First-principles data

IrCaO<sub>4</sub> (P2<sub>1</sub>, #4) was studied in r²SCAN, where its vibrational free energy F<sub>vib</sub> at T = 50 K equals 66 meV per atom, its vibrational free energy F<sub>vib</sub> at T = 100 K equals 65 meV per atom, its vibrational free energy F<sub>vib</sub> at T = 200 K equals 56 meV per atom, its vibrational free energy F<sub>vib</sub> at T = 298 K equals 39 meV per atom, its vibrational free energy F<sub>vib</sub> at T = 600 K equals -47 meV per atom and its vibrational free energy F<sub>vib</sub> at T = 1000 K equals -216 meV per atom.
NdBa<sub>2</sub>SbO<sub>6</sub> (R-3, #148) was studied in r²SCAN, where its vibrational free energy F<sub>vib</sub> at T = 50 K equals 52 meV per atom, its vibrational free energy F<sub>vib</sub> at T = 100 K equals 49 meV per atom, its vibrational free energy F<sub>vib</sub> at T = 200 K equals 35 meV per atom, its vibrational free energy F<sub>vib</sub> at T = 298 K equals 12 meV per atom, its vibrational free energy F<sub>vib</sub> at T = 600 K equals -97 meV per atom and its vibrational free energy F<sub>vib</sub> at T = 1000 K equals -299 meV per atom.